Computed values

Within r2SCAN+rVV10, MgAl₂C₂(0001) with a Ni₃S₂(10-11) overlayer is found to have a shortest interatomic distance across the interface of 2.13 Å and an interfacial dipole of 0.897 eV.
Within r2SCAN+rVV10, Cu₂HgGeS₄(001) with a cubic ZnS(100) overlayer is found to have an interfacial work of separation of 1.22 J/m², a shortest interatomic distance across the interface of 2.27 Å and an interfacial dipole of 0.698 eV.
a film of IrLu on a-Al₂O₃ was studied in r²SCAN (remark: a learned potential made the glass), where its Φ_m,vac (separated metal slab) equals 2.99 eV and its unrelaxed work of adhesion equals 2.74 J/m².
Within r²SCAN, ZrAs (Fm-3m) is found to have a net magnetic moment μ of 0.00 μB/atom.
Si(110) with a NaBr(100) overlayer, coincidence cell 2 was studied in r2SCAN+rVV10, where its interfacial work of separation equals 0.265 J/m², its shortest interatomic distance across the interface equals 2.47 Å and its interfacial dipole equals -1.61 eV.
Measurements on the interface of Ge with InP find a valence band offset of 0.64 eV (Ge's edge is the higher, (110) face, amorphous Ge on InP(110), photoemission) and a conduction band offset of 0.04 eV (Ge's edge is the higher, (110) face, amorphous Ge on InP(110), photoemission). InP(100) with a Ge(110) overlayer, coincidence cell 2 was studied in r2SCAN+rVV10 with HSE06 band edges, where its E_v(Ge) - E_v(InP) equals 0.990 eV and its E_c(Ge) - E_c(InP) equals 0.279 eV.
the Al₀.₁₈₇₅Ga₀.₈₁₂₅As₀.₂₅P₀.₇₅/Ga₀.₂₅Al₀.₇₅P heterojunction, strained to GaP (001) was studied in HSE06 + spin-orbit coupling, where its E_c(Ga0.25Al0.75P) - E_c(Al0.1875Ga0.8125As0.25P0.75) equals -0.347 eV, its E_v(Al0.1875Ga0.8125As0.25P0.75) - E_v(Ga0.25Al0.75P) equals 0.547 eV, its theoretical bandgap of Al₀.₁₈₇₅Ga₀.₈₁₂₅As₀.₂₅P₀.₇₅ equals 2.01 eV and its theoretical bandgap of Ga0.25Al0.75P equals 2.21 eV.
Within r2SCAN+rVV10 with HSE06 band edges, I-42d SiO2(101) on P63mc BeO(11-20) is found to have an E_v(SiO₂) - E_v(BeO) of 0.196 eV and an E_c(SiO₂) - E_c(BeO) of -1.57 eV.
ScPtSb(110) with a hexagonal BN(0001) overlayer was studied in r2SCAN+rVV10, where its interfacial work of separation equals 0.355 J/m², its shortest interatomic distance across the interface equals 3.47 Å and its interfacial dipole equals -0.492 eV.
C2/m BiSe2(100) on Pnnm FeSe2(101) was studied in r2SCAN+rVV10, where its interfacial work of separation equals 0.670 J/m², its shortest interatomic distance across the interface equals 2.41 Å and its interfacial dipole equals 0.667 eV.
Within HSE06 + spin-orbit coupling, the Al₀.₁₈₇₅Ga₀.₈₁₂₅As₀.₅₆₂₅Sb₀.₄₃₇₅/In₀.₁₂₅Al₀.₃₁₂₅Ga₀.₅₆₂₅As heterojunction, strained to GaAs (001) is found to have an E_c(In₀.₁₂₅Al₀.₃₁₂₅Ga₀.₅₆₂₅As) - E_c(Al₀.₁₈₇₅Ga₀.₈₁₂₅As₀.₅₆₂₅Sb₀.₄₃₇₅) of -0.149 eV, an E_v(Al₀.₁₈₇₅Ga₀.₈₁₂₅As₀.₅₆₂₅Sb₀.₄₃₇₅) - E_v(In₀.₁₂₅Al₀.₃₁₂₅Ga₀.₅₆₂₅As) of 0.629 eV, a theoretical bandgap of Al₀.₁₈₇₅Ga₀.₈₁₂₅As₀.₅₆₂₅Sb₀.₄₃₇₅ of 1.09 eV and a theoretical bandgap of In₀.₁₂₅Al₀.₃₁₂₅Ga₀.₅₆₂₅As of 1.57 eV.
monoclinic Al₂O₃(100) covered by Nb(110) was studied in r2SCAN+rVV10 with HSE06 band edges (remark: this method failed a lab check: a barrier's change between two metals on one substrate), where its barrier height Φ_Bn equals 1.73 eV and its barrier height Φ_Bp equals 4.91 eV.